Simulation summary

We ran PBEsol on Sn$_{5}$Mo(100) surface [I4/mcm] (10.7 Å thick) and found that its E$_{surf}$ is 0.85 J m⁻².
When zirconium disulfide(100) surface [P2$_{1}$/m] (4.8 Å thick) is calculated with optB88-vdW (remark: doubtful: it includes the strain energy of another functional's geometry), the E$_{surf}$ is 0.39 J m⁻².
When hafnium nitride(10$\bar{1}$0) surface [P6$_{3}$/mmc] (13.5 Å thick) is calculated with PBEsol, the E$_{surf}$ is 2.40 J m⁻².
We ran HISS on the (100) surface of BaCu8P4 [P-1] (15.1 Å film) (remark: doubtful: it includes the strain energy of another functional's geometry) and found that its E$_{surf}$ is 0.91 J m⁻².